First-principles data

decomposition of adsorbed NH2NH to adsorbed NH2 and adsorbed NH on Hf/N-terminated HfN(100); rev-vdW-DF2 (remark: the program warned about an electronic state); d(N–N) at the saddle point for the bond being cleaved 1.89 Å; absolute value of the transition-state imaginary frequency, frozen slab 599 cm^-1; Bader charge on the adsorbate in the transition state (net) -0.94 e; E_ZPE(TS) − E_ZPE(IS) -0.11 eV
decomposition of surface-bound NHNH to 2 surface-bound NH fragments on the Rh(111) facet; rev-vdW-DF2; d(N–N) at the saddle point for the bond being cleaved 1.83 Å; absolute value of the transition-state imaginary frequency, frozen slab 584 cm^-1; Bader charge on the adsorbate in the transition state (net) -0.69 e; E_ZPE(TS) − E_ZPE(IS) -0.08 eV